DFT results

Formula  System  Functional  Remark  Quadrupole coupling C_Q of ¹⁷O [MHz]
low-density amorphous structure of InGaZnO4 at 5.24 grams per cubic centimetre  O atom (bonded to 2 In and 2 Zn; 3.62 Å from the defect) at an O vacancy (charge +2; the missing O was bonded to 1 In, 1 Ga and 1 Zn; nearest metals In at 2.3 Å, Zn at 2.4 Å, Ga at 2.8 Å, In at 3.1 Å and Ga at 3.4 Å)  LAK on r2SCAN geometries  such values missed their lab check; a learned potential made the glass  3.68